Simulation summary

* ordered AlSb0.5As0.5 in P-4m2, no. 115, substitutional phosphorus on the aluminum site, an ordered alloy: r2SCAN+rVV10 with HSE06 band edges (remark: such peaks were too low in GaN) emission peak energy for radiative hole capture in charge state 0 0.55 eV
* 2H-molybdenum ditelluride, interstitial aluminum atom: r2SCAN+rVV10 with HSE06 band edges (remark: a lower state may be missing; such peaks were too low in GaN) photoluminescence peak energy for radiative recombination of a conduction-band electron with the defect in charge state 0 0.58 eV
* orthorhombic antimony selenide, substitutional carbon on the selenium site, on the 4c site with 3 Sb neighbours at a mean 2.87 Å: r2SCAN+rVV10 with HSE06 band edges (remark: such peaks were too low in GaN) emission peak energy for radiative hole capture in charge state +1 0.42 eV
* ordered Ga0.75Al0.25P in P-43m, no. 215, substitutional germanium on the phosphorus site, an ordered alloy: r2SCAN with HSE06 band edges (remark: such peaks were too low in GaN; this method missed its lab check on levels) photoluminescence peak energy for radiative recombination of a conduction-band electron with the defect in charge state 0 1.50 eV
* Dy2O3 (dysprosium oxide) in Ia-3, no. 206, interstitial chromium atom: r2SCAN with HSE06 band edges (remark: a lower state may be missing; an unsure finite-size correction; such peaks were too low in GaN) emission peak energy for radiative hole capture in charge state +2 1.55 eV
* rhombohedral barium titanate, substitutional scandium on the titanium site: r2SCAN with HSE06 band edges + a polaron self-interaction correction (remark: a charge may not be stable; such peaks were too low in GaN; this method missed its lab check on levels) photoluminescence peak energy for radiative recombination of a conduction-band electron with the defect in charge state 0 2.62 eV
* HfZrO4 in P-1, Fe on Zr's site, an ordered alloy: r2SCAN with HSE06 band edges (remark: such peaks were too low in GaN; this method missed its lab check on levels) emission peak energy for radiative hole capture in charge state -2 2.95 eV
* stibnite Sb2S3 in Pnma, Ge on S's site, on the 4c site with 3 Sb neighbours at a mean 2.75 Å: r2SCAN+rVV10 with HSE06 band edges (remark: such peaks were too low in GaN) emission peak energy for radiative hole capture in charge state -2 0.67 eV